Q: What does r²SCAN+rVV10 give for a gain peak (mostly the N-H stretch of hydrogen-bonded NH2 bonded to Mo) in the infrared difference spectrum (after less before, reacting groups only, field normal to the surface, 20 cm-1 line width) of the step O-MoOCl3* + NH3 → O-MoOCl2(NH2)* + HCl (earlier: MoOCl4 binds at O-H and loses Cl as HCl) on (101) surface of α-cristobalite SiO2 with 4.9 Q³ silanols/nm² (simulation cell of 1.6 nm²) (remark: such values missed their lab check in r2SCAN+rVV10; the product may have lower forms)?
A: The ν̃_harm is 3276 cm⁻¹.

Q: What does DFT (PBEsol) give for the band of the rock of CH3 bonded to Al (the 2nd highest in wavenumber of 4 such; one mode per cell) at the reacting site before the step AlMe2* → AlMe* + Me* (earlier: AlMe3 monomer dissociates at its bond to Me) on bare amorphous InGaZnO4 (simulation cell of 1.2 nm²) (remark: such values missed their lab check in r2SCAN+rVV10; one small patch, and a learned potential made the glass)?
A: The ν̃_harm is 659 cm⁻¹.

Task: estimate the DFT (PBEsol) result for the band of the bend of SiH bonded to Ge and two Si (2 modes per cell) at the reacting site after the step SiH3CH3(g) → SiH2CH3* + H* (at two bonded surface atoms (bare Ge and bare Ge)) on otherwise hydrogen-covered silicon (110) face (simulation cell of 1.3 nm²) (remark: the product may have lower forms).
Answer: mean harmonic wavenumber weighted by IR intensity 594 cm⁻¹

Task: estimate the r²SCAN+rVV10 result for a gain peak (mostly the umbrella of CH3 bonded to C; the 3rd highest in wavenumber of 3 such) in the infrared difference spectrum (after less before, reacting groups only, field normal to the surface, 20 cm-1 line width) of the step ZnEt2 → ZnEt* + Et* on uncovered (110) face of molybdenum (simulation cell of 1.1 nm²) (remark: such values missed their lab check in r2SCAN+rVV10; the product may have lower forms).
Answer: ν̃_harm 1388 cm⁻¹

Q: What does r²SCAN+rVV10 give for the band of the skeletal bend at Hf bonded to six O (mixed with the In-O stretch of O bonded to two Hf and In; symmetric Hf-O stretch of O bonded to two Hf and In; one mode per cell) at the reacting site after the step O-H* + InMe3 → O-InMe2* + CH4 on OH-covered monoclinic HfO2(-111) (2.3 terminal OH nm⁻², 2.3 bridging OH nm⁻²) (simulation cell of 1.3 nm²) (remark: such values missed their lab check in r2SCAN+rVV10; noisy force constants; the product may have lower forms)?
A: The ν̃_harm is 618 cm⁻¹.